Computed values

zincblende gallium phosphide (space group F4̄3m), Zn on the Ga site complexed with Mg on the Ga site, charge -1, spin 1/2, about Cs symmetry, nucleus: P with 4 Ga at 2.36 to 2.37 Å, 7.54 Å from the atom with the most spin
functional: r²SCAN on HSE06 geometries
remark: probably depends on the cell's size; the isotropic part lacks core polarization
isotropic ³¹P hyperfine coupling a: 20.7 MHz
axial ³¹P hyperfine coupling b (A∥ = a + 2b): 12.4 MHz

SiH₄ on PF₃-covered, Si-terminated Mo₃Si(110) (PF₃ coverage 3.7 nm⁻²), 1.35 nm² cell
functional: RPBE//rev-vdW-DF2
remark: the same calculation in rev-vdW-DF2 missed its lab check on clean surfaces; the layer rearranges into a higher form than its reference, and a lower one may exist
adsorption energy (negative if bound): -0.16 eV
change in adsorption energy from the clean surface (positive if weaker): 0.67 eV